Calculated properties

Q: What does PBEsol give for As_In in wurtzite indium(III) nitride in P63mc, hexagonal (charge +2)?
A: The distance from As to N (the nearest N) is 1.87 Å and the distance from As to N (the 2nd to 4th nearest N) is 1.87 Å.

Task: estimate the r2SCAN result for an O atom (neighbours In at 2.07 Å (which has 5 O), In at 2.17 Å (6 O), In at 2.24 Å (6 O); 2.66 Å from the defect) at an O vacancy (charge +2; the missing O was bonded to 4 In; nearest metals In at 2.1 Å, In at 2.2 Å, In at 2.3 Å, In at 2.7 Å and In at 3.5 Å) in In2O3 in the amorphous phase (remark: such values missed their lab check; a learned potential made the glass; the structure isn't a minimum in HSE06; includes a lasting rearrangement of the glass).
Answer: quadrupole coupling C_Q of ¹⁷O 4.35 MHz and field-gradient asymmetry η 0.71